Calculations on the recoil ejection of SiCl3 from the surface of Si(100)-(2×1), with one H on each dimer atom, then modified (added HCl: 3.4 per nm²) (kick along the outward normal to the group SiCl3 as a whole, which has 1 Si-Si bond to the surface and whose Si lies 1.19 Å below the highest atom, 1.18 nm² cell at 0 K, one trajectory after a recoil of 4.373 eV) with r2SCAN molecular dynamics yield a magnetic moment within the SiCl3's atomic spheres (at 20.59 fs) of 0.00 μB, a magnetic moment within the SiCl3's atomic spheres (at 44.79 fs) of 0.00 μB, a magnetic moment within the SiCl3's atomic spheres (at 73.39 fs) of 0.00 μB, a magnetic moment within the SiCl3's atomic spheres (at 112.99 fs) of 0.00 μB and a magnetic moment within the SiCl3's atomic spheres (at 189.99 fs) of 0.51 μB.